Relaxed structures from a DFT study of Hf(NEtMe)4 adsorbed on bare Si0.5Ge0.5(100), with buckled dimers (p(2×2))

They can include metastable forms and reference structures, such as a clean host or a free molecule. Learned potentials proposed many of the starting structures, and made any amorphous part.

A slab (C12Ge56H64HfN4Si56), relaxed in r2SCAN+rVV10 with the first 64 atoms held:
193
Lattice="15.6507 0 0 0 15.6507 0 0 0 34" pbc="T T F"
H 3.106 1.932 5.044
H 12.511 1.949 5.015
H 0.802 1.977 5.049
H 4.72 1.985 5.044
H 7.021 1.953 5.046
H 8.6 1.961 5.017
H 10.97 1.971 5.021
H 14.876 1.952 5.017
H 0.786 5.855 5
H 3.148 5.877 5.029
H 4.722 5.863 5.037
H 7.016 5.871 5.036
H 8.607 5.855 5.006
H 10.966 5.875 5.018
H 12.543 5.861 5.042
H 14.841 5.87 5.036
H 0.775 9.786 5.017
H 3.144 9.796 5.021
H 4.685 9.774 5.015
H 7.051 9.777 5.017
H 8.627 9.803 5.049
H 10.931 9.757 5.044
H 12.545 9.81 5.044
H 14.847 9.778 5.046
H 0.782 13.68 5.006
H 3.14 13.701 5.018
H 4.718 13.687 5.042
H 7.015 13.696 5.036
H 8.612 13.68 5
H 10.973 13.703 5.029
H 12.547 13.688 5.037
H 14.841 13.697 5.036
Si 1.956 1.956 5.959
Si 5.869 1.956 5.959
Ge 9.782 1.956 5.959
Ge 13.694 1.956 5.959
Ge 1.956 5.869 5.959
Si 5.869 5.869 5.959
Ge 9.782 5.869 5.959
Si 13.694 5.869 5.959
Ge 1.956 9.782 5.959
Ge 5.869 9.782 5.959
Si 9.782 9.782 5.959
Si 13.694 9.782 5.959
Ge 1.956 13.694 5.959
Si 5.869 13.694 5.959
Ge 9.782 13.694 5.959
Si 13.694 13.694 5.959
Ge 1.956 0 7.343
Si 5.869 0 7.343
Si 9.782 0 7.343
Si 13.694 0 7.343
Si 1.956 3.913 7.343
Ge 5.869 3.913 7.343
Ge 9.782 3.913 7.343
Ge 13.694 3.913 7.343
Si 1.956 7.825 7.343
Si 5.869 7.825 7.343
Ge 9.782 7.825 7.343
Si 13.694 7.825 7.343
Ge 1.956 11.738 7.343
Ge 5.869 11.738 7.343
Si 9.782 11.738 7.343
Ge 13.694 11.738 7.343
Ge 7.83 0.009 8.732
Ge 0.03 3.949 8.74
Si 11.735 3.92 8.719
Si 3.887 3.957 8.71
Ge 0.009 7.84 8.715
Si 3.908 7.751 8.68
Si 11.759 7.768 8.679
Si 3.913 11.742 8.718
Ge 7.855 11.764 8.748
Si 11.709 11.776 8.696
Si 3.935 15.588 8.69
Si 11.732 15.567 8.671
Ge 7.827 3.987 8.792
Ge 7.797 7.812 8.766
Ge 0.003 11.807 8.78
Ge 15.624 15.633 8.764
Ge 3.943 1.928 9.974
Ge 11.76 1.9 9.983
Si 15.624 1.984 10.048
Ge 3.927 9.738 9.999
Si 0 9.812 10.035
Ge 11.746 9.755 9.956
Si 7.799 1.989 10.057
Si 7.812 9.8 10.067
Si 11.754 13.677 10.133
Ge 0 5.902 10.225
Si 3.931 5.862 10.155
Si 7.796 5.915 10.248
Ge 11.757 5.85 10.17
Ge 3.928 13.664 10.183
Ge 7.822 13.716 10.246
Si 15.618 13.73 10.233
Si 13.702 9.756 11.27
Ge 1.948 1.928 11.387
Si 5.874 1.933 11.364
Ge 9.769 1.956 11.403
Si 13.701 1.963 11.367
Ge 1.945 9.752 11.414
Si 5.876 9.789 11.362
Ge 9.781 9.784 11.404
Si 5.841 5.907 11.587
Si 13.692 5.868 11.621
Si 13.661 13.72 11.556
Ge 2.006 5.902 11.655
Ge 9.771 5.929 11.659
Ge 1.927 13.715 11.66
Si 5.859 13.687 11.651
Ge 9.848 13.668 11.653
Si 13.662 7.954 12.749
Ge 13.705 11.613 12.746
Si 13.645 0.093 12.842
Si 5.811 0.091 12.868
Ge 5.898 3.834 12.884
Si 13.746 3.822 12.857
Si 5.809 7.94 12.855
Si 5.912 11.629 12.863
Si 2.103 0.08 12.98
Ge 9.945 0.053 13.039
Ge 1.814 3.843 13.007
Ge 9.648 3.87 13.021
Si 9.905 7.945 12.996
Ge 9.725 11.612 13.032
Ge 1.829 11.653 13.039
Ge 2.025 7.94 13.054
Si 0.035 0.925 13.599
Si 11.737 2.964 13.639
Si 7.837 8.809 13.639
Si 7.844 0.949 13.654
Si 3.865 2.892 13.671
Si 3.917 10.735 13.68
Si 15.537 8.631 13.995
Si 11.819 10.886 14.019
Ge 11.875 8.452 14.309
Ge 15.477 11.071 14.391
Ge 3.986 0.59 14.49
Ge 11.889 0.687 14.515
Ge 7.737 3.242 14.539
Ge 15.528 3.202 14.479
Ge 4.034 8.452 14.512
Ge 7.71 11.092 14.47
H 15.617 6.09 15.174
H 13.425 12.987 15.162
H 13.915 6.523 15.305
H 11.729 13.466 15.381
C 14.888 6.633 15.792
N 15.242 8.088 15.756
N 12.14 11.419 15.786
C 12.542 12.848 15.783
H 10.041 11.706 15.979
H 1.614 7.575 16.171
H 1.228 9.298 16.355
C 0.856 8.286 16.515
Hf 13.617 9.656 16.451
C 10.862 11.289 16.575
H 12.16 6.881 16.665
H 10.656 10.222 16.691
H 12.768 13.196 16.79
H 1.471 11.554 17.008
H 14.782 12.382 16.996
H 14.36 5.065 17.149
C 14.86 6.034 17.185
H 10.701 7.657 17.225
C 11.724 7.378 17.53
H 0.213 5.869 17.578
H 0.694 8.14 17.581
N 12.493 8.607 17.802
H 1.3 13.122 17.796
H 10.772 13.073 17.809
H 14.314 6.68 17.874
N 14.703 10.518 17.93
C 15.179 11.905 17.893
C 10.886 11.995 17.92
C 1.044 12.064 17.875
H 11.195 5.456 18.311
H 10.053 11.636 18.525
H 11.809 11.805 18.468
C 11.632 6.384 18.684
H 1.515 11.676 18.778
H 14.762 12.444 18.759
H 12.613 6.148 19.1
C 12.1 9.153 19.096
H 11.014 9.318 19.131
H 14.691 8.856 19.217
H 0.557 9.755 19.209
C 15.119 9.856 19.156
H 12.589 10.104 19.28
H 10.996 6.741 19.494
H 12.353 8.48 19.922
H 14.801 10.422 20.043

The free adsorbate (C12H32HfN4), relaxed in r2SCAN+rVV10:
49
C12H32HfN4
Hf 0.045 0.11 0.1
C -1.426 -3.391 1.39
C -1.928 -2.095 0.76
N -1.29 -0.891 1.267
C -1.639 -0.583 2.639
H -0.346 -3.478 1.259
H -1.645 -3.428 2.458
H -1.902 -4.258 0.926
H -3.02 -2.021 0.895
H -1.763 -2.145 -0.325
H -1.191 0.368 2.935
H -2.728 -0.491 2.762
H -1.294 -1.343 3.353
C 0.538 -3.339 -2.119
C 0.629 -1.816 -2.192
N 1.186 -1.183 -1.007
C 2.591 -1.477 -0.813
H -0.055 -3.649 -1.257
H 1.526 -3.793 -2.029
H 0.072 -3.739 -3.022
H 1.223 -1.536 -3.079
H -0.376 -1.407 -2.362
H 2.78 -2.531 -0.568
H 2.996 -0.877 0.006
H 3.18 -1.242 -1.714
C -2.886 2.905 -0.972
C -2.461 1.474 -1.292
N -1.032 1.246 -1.193
C -0.263 1.885 -2.246
H -2.446 3.621 -1.668
H -2.572 3.175 0.038
H -3.971 3.007 -1.036
H -2.961 0.79 -0.6
H -2.809 1.214 -2.306
H 0.793 1.593 -2.177
H -0.294 2.982 -2.198
H -0.616 1.585 -3.245
C 2.865 3.123 0.869
C 1.447 2.724 1.27
N 1.208 1.294 1.262
C 1.911 0.566 2.302
H 2.969 4.21 0.854
H 3.1 2.74 -0.127
H 3.607 2.731 1.566
H 0.735 3.189 0.581
H 1.228 3.132 2.27
H 1.67 0.954 3.303
H 3.003 0.586 2.189
H 1.614 -0.492 2.294
